{"compound": "Ga₂Al", "space_group": "P4/mmm, #123", "method": "SOGGA", "resistivity times mean free path, ρλ (along c) [10⁻¹⁶ Ω m²]": 5.830}
{"compound": "Cs5CuSb2", "space_group": "R-3m", "method": "DFT-LDA", "mean electron mass [m_e]": 0.22}
{"compound": "InAl₂As₃", "space_group": "Imm2, #44", "system": "(001)-plane biaxial strain: -1.2%", "method": "DFT (r2SCAN)", "lattice constant a [Å]": 4.057, "lattice constant b [Å]": 12.18, "lattice constant c [Å]": 5.888, "density [g/cm³]": 4.494, "mean distance to the nearest neighbour [Å]": 2.471, "shortest distance from As to its first shell of neighbours [Å]": 2.440}
{"compound": "ordered Na₀.₅Li₀.₅AlTe₂", "space_group": "I4̄, #82", "method": "r2SCAN+D3(BJ)", "hole mass (harmonic mean over directions) [m_e]": 0.528}
{"compound": "NaLaSeS", "space_group": "C2/m, #12", "method": "PET-OMat-S (machine-learned potential)", "transverse speed of sound in a polycrystal [km/s]": 2.212, "elastic Debye temperature [K]": 242.9}
{"compound": "VRuCoSi₃", "space_group": "R3m, #160", "system": "(0001)-plane biaxial strain: +1%", "method": "r2SCAN+rVV10", "volume [Å³/atom]": 14}
{"compound": "Tl₂In₃P₃S₃", "space_group": "Pm, #6", "method": "hybrid DFT (HSE06)", "lattice constant a [Å]": 5.899, "lattice constant b [Å]": 4.139, "lattice constant c [Å]": 12.40, "density [g/cm³]": 5.170, "mean distance to the nearest neighbour [Å]": 2.499, "β of the conventional cell [°]": 90.35}
{"compound": "LaPd2GeSi", "space_group": "I4mm", "method": "hybrid DFT (HSE06)", "lowest optical phonon at the zone centre (negative if imaginary) [cm⁻¹]": 80.29}
{"compound": "RhPt2Ge2", "space_group": "P-3m1", "method": "RPA@r2SCAN", "energy of formation [eV/atom]": -0.3}
{"compound": "ordered RbTa₀.₅Nb₀.₅O₃", "space_group": "R3m, #160", "method": "DFT (PBEsol)", "mean electron mass [m_e]": 0.62}
{"compound": "MoPtGe", "space_group": "P21/m", "method": "DFT (PBEsol)", "bulk modulus [GPa]": 207}
{"compound": "TaFeNi2", "space_group": "I4/mmm", "method": "EAM (force field)", "highest zone-centre vibration of the computed cell [cm⁻¹]": 295.6}